Calculated properties

Pd2SSe [P-4m2, tetragonal] was studied in DFT-PBEsol, where its bulk modulus equals 103 GPa.
NbRh6Ga [P4/mmm, tetragonal] was studied in DFT-PBEsol, where its density of states N(E) averaged over approximately E_F ± 0.2 eV equals 0.715 states/eV per atom.
Within DFT-PBEsol, Pb4STe3 [P4/mmm, tetragonal] (uniaxial strain ε = +2% along [001]) is found to have an atomic volume of 32.3 Å³ per atom.
Co6NiTa2V2 [P3m1, trigonal] (-1.5% isotropic strain within the (0001) plane) was studied in r2SCAN+rVV10, where its density of states N(E) averaged over approximately E_F ± 0.4 eV equals 0.802 states/eV per atom, its energy relative to the unstrained structure equals 8.858 meV atom⁻¹ and its mean in-plane stress σ_∥ (positive = tensile) equals -7.839 GPa.
Within DFT-HSE06, CeAu6Si2 [P4/mmm, tetragonal] is found to have a max. atomic spin moment m_s of 0.978 μB.
Mg2Hg2ZnTe5 [R3m] was studied in DFT-r2SCAN, where its calculated density equals 7.139 g/cc, its avg. NN distance r_NN equals 2.962 Å, its cell parameter a equals 4.222 Å, its c-axis lattice parameter equals 52.13 Å and its average nearest-neighbor distance at the 6-coordinate Hg site equals 3.065 Å.
Within DFT-PBEsol, PuCu2Si2 [I4/mmm] is found to have a calculated density of 9.255 g/cc, an avg. NN distance r_NN of 2.484 Å, a cell parameter a of 3.945 Å, a c-axis lattice parameter of 9.852 Å and an average nearest-neighbor distance at the 4-coordinate Cu site of 2.359 Å.
Within SevenNet-0 (machine-learned potential), Ni8AgAu [P2/m, monoclinic] is found to have a Hill-averaged shear modulus G_H of 47.25 GPa, an aggregate Young's modulus Y (VRH) of 128.3 GPa, a Poisson's ratio (Voigt–Reuss–Hill average) of 0.357, a longitudinal wave velocity of the polycrystalline aggregate of 4.533 km/s, a transverse wave speed c_T in a polycrystalline solid of 2.135 km/s and a Debye temperature derived from elastic moduli of 309.0 K.
Sc2Cr4Ge5 [Ibam, orthorhombic] was studied in DFT-PBE, where its calculated gap between occupied and unoccupied bands at the sampled k-points (may overestimate the band gap, reported as 0 below 0.1 eV) equals 0.00 eV.
PtSnSe3 [P1, triclinic] (Cm-type ordering) was studied in rev-vdW-DF2, where its density of states N(E) averaged over approximately E_F ± 0.4 eV equals 0.382 states/eV per atom.
Within HSE06+D3, AgAuB2O4 [C2, monoclinic] is found to have a calculated minimum vertical band gap of 3.744 eV.
Pb4Zn2Se5Te [P-3m1, trigonal] was studied in DFT (LDA), where its calculated band gap equals 0.00 eV.